DFT results

Crystal; Symmetry; Method; Result
LaPtCuSn2; P21/m; DFT (r2SCAN); computed energy gap including spin-orbit interaction 0.00 eV
monoclinic C2H12Br4HgN6; C2/c; r²SCAN+rVV10; E_f -0.4 eV atom⁻¹
triclinic C26H22CuN8O12; P-1; r²SCAN+rVV10; "valence-band effective DOS at room temperature 5.7e+20 cm⁻³; separation of the two highest valence bands in the VBM spin channel 0.10 eV; absolute VBM↑–VBM↓ separation 0.14 eV"
monoclinic RaN; C2/m; r²SCAN+rVV10; "electron effective mass mn* (density of states) 0.82 m_0; electron effective density of states (Nc) at room temperature 1.8e+19 cm⁻³; E(next same-spin CB) − E(lowest CB) 0.51 eV; effective mass (holes) 4.0 m_0; DOS effective mass m*_DOS (holes) 5.2 m_0; valence-band effective DOS at room temperature 3e+20 cm⁻³"
orthorhombic La5CoAg2; Pbam; DFT (r2SCAN); "⟨V_Bader⟩(La) 28.7 Å^3; ⟨V_Bader⟩(Co) 25.4 Å^3; ⟨V_Bader⟩(Ag) 35.8 Å^3"
Sr2MgCu2Zn; Ibam; DFT (r2SCAN); volume per atom 25 Å3/atom
monoclinic SrAgCrSe3; P21/m; DFT (r2SCAN); "electron effective mass mn* (density of states) 1.9 m_0; electron effective density of states (Nc) at room temperature 6.4e+19 cm⁻³; E(next same-spin CB) − E(lowest CB) 0.18 eV; separation between the spin-up and spin-down conduction band minima 0.57 eV; effective mass (holes) 0.64 m_0; DOS effective mass m*_DOS (holes) 0.98 m_0"
tetragonal SrLaIr4Ge4; P4/mmm; DFT (r2SCAN); "La quadrupolar coupling magnitude 48.2 MHz; highest nuclear quadrupole resonance frequency of lanthanum 10.3 MHz"